Simulation summary

[r²SCAN] Ca2ZrO4 [Pbam]: static dielectric constant ε0 = 18.6
[HSE] InVO4 (indium orthovanadate) [Cmcm]: static dielectric constant ε0 = 9.0
[r²SCAN] BiMg2O2(PO4) [Pnma]: static dielectric constant ε0 = 11.6
[r²SCANh] In2BAs3O12 [P63/m]: static dielectric constant ε0 = 6.6